When the initial uptake of Ge2H6 with no inhibitor on bare buckled-dimer Si(100)-p(2×2) vs a-SiO2 (4.1 OH/nm²) (under 10 Pa of precursor) is calculated with transition-state theory on optB88-vdW//r2SCAN+rVV10 (no better than guessing on published processes) (remark: r2SCAN+rVV10 missed its lab check on sticking probabilities; first steps on ideal surfaces, not a film's selectivity; one patch of a glass that a learned potential made; the slab has a lower form; this approach missed its lab check on selectivity), the log10 of the ratio of the uptake rate on bare Si to that on SiO2 at 400 °C is 11.4 and the log10 of the ratio of the uptake rate on bare Si to that on SiO2 at 500 °C is 9.9.